Computed values

r²SCAN on HSE06 geometries gives the point defect V_Si in 4H-silicon carbide (4H polytype, charge -3, spin 1/2, on the quasi-cubic site of Si, about Cs symmetry, nucleus: C with 4 Si at 1.88 to 1.90 Å, 2.99 Å from the atom with the most spin, mean of 2 alike) (remark: in a test radical the isotropic part was over 25% off the all-electron value) an isotropic ¹³C hyperfine coupling constant of 4.91 MHz and a dipolar ¹³C hyperfine coupling constant T (A∥ = a_iso + 2T) of 1.38 MHz. HSE gives the V_C–H_i complex in cubic diamond (carbon) (charge -2, spin 1/2, about Cs symmetry, nucleus: C with 4 C at 1.48 to 1.55 Å, 1.48 Å from the atom with the most spin, mean of 2 alike, the higher in isotropic coupling's size of 2 such) an isotropic ¹³C hyperfine coupling constant of -15.3 MHz, a dipolar ¹³C hyperfine coupling constant T (A∥ = a_iso + 2T) of 0.79 MHz, a spin-up minus spin-down electron count in the atom's Voronoi cell of -0.006 electrons, an integrated s spin density inside the atomic PAW sphere of -0.002 electrons and a p-projected spin magnetization within the atom's PAW sphere of -0.010 electrons.